Calculated properties

[PBEsol+DMFT] Ta₄NbFe (No. 12): largest lasting moment of a d shell in the paramagnet = 0.353 μB, largest instantaneous moment of a d shell = 1.794 μB, mass enhancement of the quasiparticles = 1.172
[PBEsol] Li₈Ba₂Bi₃Sb (No. 6): formation energy = -0.73 eV/atom
[rev-vdW-DF2] SbP₅ (No. 8): density of states within about 0.2 eV of the Fermi level = 0.086 states/eV per atom
[WC] ordered Ta₀.₅Nb₀.₅N (No. 164): volume = 10.7 Å³/atom